When Bi₂Ti₄Sb₅As (Amm2) is calculated with r2SCAN meta-GGA, the energy of formation is -0.35 eV per atom.
We ran PET-OMat-S (machine-learned potential) on ZrHf₃CN₃ (Pm3̄m) (+1.6% biaxial (110) strain at constant perpendicular cell length) (remark: without LO-TO splitting) and found that its top optical phonon is 543 cm⁻¹.